{"formula": "CCHC(C)O(ads) → CCHCC(ads) + O(ads) on the Ru(10-11) surface", "xc": "RPBE//rev-vdW-DF2", "remark": "not checked against measurements", "ΔE_rxn (species adsorbed separately) [eV]": -0.21}
{"formula": "polar Pca2₁ phase of HfO2 with 6.25 cat.% Al and compensating vacancies on 1.56% of O sites", "case": "(001) film, -2% biaxial strain, Hf30Al2O63 SQS cell, homogeneous polarization switching via the tetragonal phase", "xc": "DFT-r2SCAN", "remark": "not checked against measurements", "ferroelectric switching energy barrier [meV per formula unit]": 74.6, "energy difference between the reversed and initial states at fixed dopant positions [meV per formula unit]": 39.0, "Ps = ΔP/2 along the c axis [μC/cm²]": 50.4}
{"formula": "GaN", "case": "Li substituting for Ga (Li_Ga), net magnetization 1 μB (q = -1), 0 μB (q = -2)", "xc": "DD-r²SCAN", "ΔQ (-1/-2) [amu^½ Å]": 1.84, "largest atom displacement on changing charge state, -1/-2 [Å]": 0.25}
{"formula": "amorphous InGaZnO4 with an areal OH density of 6.9 groups/nm²", "case": "reaction O-H* + MoO2Cl2 → O-MoO2Cl* + HCl (first ligand exchange), surface cell area 1.16 nm²", "xc": "HSE06-D3(BJ)//r²SCAN+rVV10", "remark": "r2SCAN+rVV10 missed its lab check on barriers; one patch of a glass that a learned potential made", "Ea (relative to the adsorbed state) [eV]": 0.73, "ETS relative to separated reactants [eV]": -1.15, "reverse barrier from the adsorbed products [eV]": 0.28, "maximum uphill energy along the full pathway through desorption, from any state to any later one [eV]": 0.79}
{"formula": "β-Si3N4(0001) with 6.0 NH2 and 6.0 NH per nm²", "case": "reaction N-SiH2(NEt2)* + H → N-SiH2(NEtCHMe)* + H2 (hydrogen abstraction by a radical; following N-H* + SiH2(NEt2)2 → N-SiH2(NEt2)* + HNEt2; the grafted Si is bonded to one NH of the surface), 1.50 nm² cell", "xc": "RPBE//r²SCAN+rVV10", "remark": "not checked against measurements; no saddle was found", "maximum uphill energy along the full pathway through desorption, from any state to any later one [eV]": 0.02}
{"formula": "loss of OH from Pb(OH)4 to give Pb(OH)3 in the gas phase", "xc": "r²SCAN-D4//ωB97X-D3(BJ)", "remark": "not checked against measurements", "bond dissociation energy D_0 [eV]": 2.25}
{"formula": "SiHBr3(ads) → SiHBr2(ads) + Br(ads) on the Mo(110) surface", "xc": "rev-vdW-DF2", "remark": "this method missed its lab check; it probably has a faster way to split", "forward activation barrier from the adsorbed reactant [eV]": 0.00, "energy of the activated complex relative to the reactant in the gas phase [eV]": -1.01}
{"formula": "α-quartz SiO2", "sg": "P3221, no. 154", "case": "oxygen–silicon divacancy (V_O–V_Si), charge -1, spin 1/2, about C1 symmetry, nucleus: O with 2 Si at 1.67 Å, part of the defect, 2.77 Å from the atom with the most spin", "xc": "PBEsol on HSE06 geometries", "isotropic hyperfine interaction with the oxygen-17 nucleus [MHz]": 1.08, "anisotropic ¹⁷O hyperfine coupling constant b (A∥ = a + 2b) [MHz]": -0.25, "e²qQ/h for ¹⁷O [MHz]": -7.75, "net unpaired spin inside the atomic Voronoi polyhedron [electrons]": -0.001}